With r²SCAN, we obtain for the (001) surface plane of NSiTi₃ in Cmcm (outermost layer TiSi, subsurface Ti and, on the other side, outermost layer Ti, subsurface N) an average surface energy of 2.45 J/m² and an isotropic part of the mean tensile surface stress of 3.1 N/m.

With r²SCAN, we obtain for the (0001) surface plane of AlNTi₂ in R3m (outermost layer Ti, subsurface N and, on the other side, outermost layer Al, subsurface Ti and N) an average surface energy of 2.26 J/m² and an isotropic part of the mean tensile surface stress of 1.3 N/m.

Calculations on the (111̄) surface plane of AlCu₂GaS₂Se₂ in C2 (outermost layer S, subsurface Ga and, on the other side, outermost layer Cu, subsurface Se) with r²SCAN yield an average surface energy of 0.48 J/m² and an isotropic part of the mean tensile surface stress of 0.2 N/m.

With r²SCAN, we obtain for the (010) surface plane of Ca₄Ga₃Zn in Pmm2 (outermost layer Ca₂Ga₂, subsurface Ca₂ZnGa and, on the other side, outermost layer Ca₂ZnGa, subsurface Ca₂Ga₂) an average surface energy of 0.97 J/m² and an isotropic part of the mean tensile surface stress of 0.5 N/m.

With r²SCAN, we obtain for the (100) surface plane of CFLa in C2/m (outermost layer a half-occupied layer of La, subsurface F and, on the other side, outermost layer a half-occupied layer of La, subsurface C) an average surface energy of 1.24 J/m² and an isotropic part of the mean tensile surface stress of 0.2 N/m.

With r²SCAN, we obtain for the (0001) surface plane of AlC₂TiW₂ in P6₃/mmc (outermost layer W, subsurface C and, on the other side, outermost layer Al, subsurface W) an average surface energy of 2.39 J/m² and an isotropic part of the mean tensile surface stress of 3.8 N/m.

Calculations on the (100) surface of cubic CaTiO3 in Pm-3m (ending in TiO2 over CaO and, on the other side, ending in CaO over TiO2) with r²SCAN yield an average surface energy of 1.14 J/m², an energy of occupied surface states above the valence band maximum of 0.40 eV, a depth of empty surface states below the conduction band minimum of 0.27 eV and an isotropic part of the mean tensile surface stress of 1.5 N/m.

Calculations on the (0001) surface plane of shandite Ni₃S₂Sn₂ (outermost layer Sn, subsurface S and, on the other side, outermost layer S, subsurface Ni₃Sn) with r²SCAN yield an average surface energy of 0.50 J/m² and an isotropic part of the mean tensile surface stress of 1.2 N/m.

With r²SCAN, we obtain for the (113) surface plane of Cu₂MgS₂Se₂Si in Fmm2 (outermost layer Cu, subsurface S and, on the other side, outermost layer Se, subsurface Si) an average surface energy of 0.52 J/m², a depth of empty surface states below the conduction band minimum of 0.37 eV and an isotropic part of the mean tensile surface stress of 0.3 N/m.

Calculations on the (001) surface of NiIr2 in Immm (ending in Ni over Ir and, on the other side, ending in Ir over Ir) with r²SCAN yield an average surface energy of 2.74 J/m² and an isotropic part of the mean tensile surface stress of 1.9 N/m.

Calculations on the (001) surface of MnFeGa in I4mm (ending in Ga over Fe and, on the other side, ending in Mn over Fe) with r²SCAN yield an average surface energy of 1.41 J/m² and an isotropic part of the mean tensile surface stress of 1.6 N/m.

Calculations on the (100) surface of MgV6O15 in Cm (ending in O over O and O and, on the other side, ending in O over O and Mg) with r²SCAN yield an average surface energy of 0.42 J/m² and an isotropic part of the mean tensile surface stress of 0.0 N/m.

With r²SCAN, we obtain for the (001) surface plane of La₂Sn₅ in Cmmm (outermost layer 7 Sn, subsurface La₄Sn₃ and, on the other side, outermost layer La₄Sn₃, subsurface 7 Sn) an average surface energy of 0.86 J/m² and an isotropic part of the mean tensile surface stress of 1.0 N/m.

With r²SCAN, we obtain for the (100) surface plane of Al₄AuCu in P4/mmm (outermost layer CuAl₂, subsurface AuAl₂ and, on the other side, outermost layer AuAl₂, subsurface CuAl₂) an average surface energy of 1.39 J/m² and an isotropic part of the mean tensile surface stress of 1.0 N/m.

Calculations on the (001) surface of Fe5B3 in I4/mcm (ending in B over 2 Fe and, on the other side, ending in 2 Fe over FeB2) with r²SCAN yield an average surface energy of 2.63 J/m² and an isotropic part of the mean tensile surface stress of 1.0 N/m.

Calculations on the (0001) surface of HgSbAs in R3m (ending in Hg over Sb and, on the other side, ending in As over Sb) with r²SCAN+rVV10 yield an average surface energy of 0.23 J/m² and an isotropic part of the mean tensile surface stress of 0.6 N/m.

Calculations on the (001) surface of Ag2MgTiSe4 in I-4 (ending in half a plane of AgMg over 2 Se) with r²SCAN+rVV10 yield an average surface energy of 0.44 J/m², an energy of occupied surface states above the valence band maximum of 0.42 eV and an isotropic part of the mean tensile surface stress of -0.4 N/m.

With r²SCAN, we obtain for the (110) surface plane of GeTi₅ in Cmmm (outermost layer Ti, subsurface Ti, Ti, Ti and Ge and, on the other side, outermost layer Ti, subsurface Ge) an average surface energy of 1.90 J/m² and an isotropic part of the mean tensile surface stress of 2.0 N/m.

With r²SCAN, we obtain for the (112̄0) surface plane of CuSi₆₄ in R3̄m (outermost layer CuSi₁₆, subsurface 16 Si and, on the other side, outermost layer 16 Si, subsurface 16 Si and 16 Si) an average surface energy of 1.65 J/m² and an isotropic part of the mean tensile surface stress of 0.4 N/m.

With r²SCAN, we obtain for the (0001) surface plane of Pb₃SbZr₅ in P6₃/mcm (outermost layer Zr₃Pb₃, subsurface Zr₂Sb and, on the other side, outermost layer Zr₂Sb, subsurface Zr₃Pb₃) an average surface energy of 1.34 J/m² and an isotropic part of the mean tensile surface stress of 1.4 N/m.

Calculations on the (0001) surface of YRh3B2 in P6/mmm (ending in half a plane of Rh over YB2) with r²SCAN yield an average surface energy of 2.20 J/m² and an isotropic part of the mean tensile surface stress of 0.7 N/m.

Calculations on the (112̄1) surface plane of AuInY in P6̄2m (outermost layer AuIn, subsurface Y and, on the other side, outermost layer 2 Au, subsurface 2 Y) with r²SCAN yield an average surface energy of 1.10 J/m² and an isotropic part of the mean tensile surface stress of 1.3 N/m.

Calculations on the (110) surface plane of Ge₄Y₅ in Cmce (outermost layer Y, subsurface Y and Ge and, on the other side, outermost layer Y, subsurface Ge) with r²SCAN yield an average surface energy of 1.31 J/m² and an isotropic part of the mean tensile surface stress of 1.7 N/m.

With r²SCAN+rVV10, we obtain for the (111̄) surface plane of Cu₂SiTe₃ in Cc (outermost layer 2 Cu, subsurface Te and, on the other side, outermost layer 2 Te, subsurface CuSi) an average surface energy of 0.59 J/m² and an isotropic part of the mean tensile surface stress of 0.5 N/m.